Calculated properties

yttrium fluoride (YF3) in P6_3/mmc was studied in optB86b-vdW, where its formation energy from the elements equals -4.0 eV/atom. Measurements on YF3 (orthorhombic, Pnma) find a formation enthalpy of -410.7 kcal/mol, or -4.452 eV/atom (298 K).
Within r²SCAN+rVV10, CmTeCl in P4/nmm is found to have a formation energy from the elements of -2.0 eV/atom.
U3Rh4Ge4 in Cm was studied in r²SCAN, where its formation energy from the elements equals -0.5 eV/atom.
Na4NbO4Cl in P-1 was studied in GGA-PBE, where its formation energy from the elements equals -2.1 eV/atom.
Within r²SCAN, the La-Mn-Ga compound LaMn2Ga2 in I4/mmm is found to have a formation energy from the elements of -0.4 eV/atom.
rubidium silver vanadium sulfide (RbAg2VS4) in P-42m was studied in GGA-PBE, where its formation energy from the elements equals -0.7 eV/atom.
strontium mercury hafnium oxide (SrHgHf2O6) in R32 was studied in r²SCAN+rVV10, where its formation energy from the elements equals -3.1 eV/atom.
PbSeO3 in P41 was studied in r²SCAN, where its formation energy from the elements equals -1.1 eV/atom. Experimentally, PbSeO3 (P21/m) has a formation enthalpy of -532.08 kJ/mol (single crystal, 298 K, solution calorimetry).
silica sodalite (SiO2) in Im-3m was studied in r²SCAN, where its formation energy from the elements equals -3.0 eV/atom. When SiO2 (phase not stated) is measured, the formation enthalpy is -910.7 kJ/mol (298 K).
ZnGeP2 in Pmc2_1 was studied in HSE, where its formation energy from the elements equals -0.3 eV/atom. In the lab, ZnGeP2 (I-42d) shows a formation enthalpy of -96.7 kJ/mol.
Within r²SCAN+U+rVV10, ruthenium molybdenum chloride (RuMoCl6) in C2 is found to have a formation energy from the elements of -1.0 eV/atom.
Within GGA-PBE, potassium rhodium oxide (KRhO2) in R-3m is found to have a formation energy from the elements of -1.0 eV/atom.
Within r²SCAN+rVV10, rubidium yttrium tin selenide (Rb2Y2SnSe5) in P2_1/m is found to have a formation energy from the elements of -1.7 eV/atom.
the Th-Co-Sn compound ThCo2Sn in Fm-3m was studied in r²SCAN, where its formation energy from the elements equals -0.2 eV/atom.
the Li-Zr-Pt-Zn compound LiZrPtZn in F-43m was studied in GGA-PBEsol, where its formation energy from the elements equals -0.6 eV/atom.
SrCaO2 in Pmmn was studied in r²SCAN+rVV10, where its formation energy from the elements equals -3.1 eV/atom.